Computed values

Calculations on v_S⁰ (site 4 of 7) in MoTa₃S₇Se (R3m) (calculated in a cell of 36 atoms) with rev-vdW-DF2 yield an electronic density of states near the Fermi level (within about 0.4 eV) of 0.472 states/eV per atom.